DFT results

When the cobalt gallium oxide CoGa2O4 (No. 227) (under uniaxial strain of +2% in the [110] direction) is calculated with PBE, the effective mass of electrons is 0.33 m_e.
When CdIn2Se4 (P-42m) (-0.5% biaxial strain in the (001) plane) is calculated with LDA, the effective mass of electrons is 0.11 m_e. Experiment gives unstrained CdIn2Se4 (α, P-42m) an electron mass of 0.15 m_e (300 K, thermoelectric power).
We ran PBE on BaPbF2I2 (No. 166) and found that its effective mass of electrons is 0.75 m_e.
When the yttrium titanium tin oxide Y4Ti3SnO14 (No. 166) (+4.5% shear deformation between [1-100] and [11-20]) is calculated with r²SCAN, the effective mass of electrons is 1.56 m_e.
We ran PBEsol on Hf2ZrTiO8 (Pm) (-2.4% uniaxial strain along [001]) and found that its effective mass of electrons is 2.32 m_e.
When the gallium aluminum sulfide GaAl3S6 (No. 8) is calculated with PBEsol, the effective mass of electrons is 0.46 m_e.
We ran GLLB-SC on rock-salt RbI and found that its effective mass of electrons is 0.38 m_e. When it is measured, the electron mass is 0.72 m_e (polaron mass, cyclotron resonance).
When LiAlO2 (P41212) (+1% biaxial strain in the (001) plane, other dimensions held) is calculated with PBE, the effective mass of electrons is 0.47 m_e.
When ZrTi3O8 (P2) (-1.6% uniaxial strain along [001]) is calculated with SCAN (remark: doubtful), the effective mass of electrons is 3.64 m_e.
We ran PBE on Ba2LaSbO6 (No. 148) (+1% biaxial strain parallel to (0001)) (remark: doubtful) and found that its effective mass of electrons is 0.67 m_e.
We ran PBE on GaY2BN4 (P3m1) and found that its effective mass of electrons is 0.21 m_e.
We ran r²SCAN on SiO2 (Fddd) (+1% biaxial strain in the (001) plane, other dimensions held) and found that its effective mass of electrons is 0.51 m_e. Experimentally, SiO2 (amorphous) has an electron mass of 0.5 m_e (film, tunnelling effective mass, thermally grown thin oxide, Fowler-Nordheim tunnelling).
When HfTiN2O (No. 8) is calculated with r²SCAN (remark: doubtful), the effective mass of electrons is 1.80 m_e.
When Bi2Sb2SeTe5 (No. 6) is calculated with TPSS, the effective mass of electrons is 0.12 m_e.
We ran PBE on Y2HfSiO7 (Cm) and found that its effective mass of electrons is 0.49 m_e.
When In2ScAl2N5 (R3m) is calculated with r²SCAN, the effective mass of electrons is 0.24 m_e.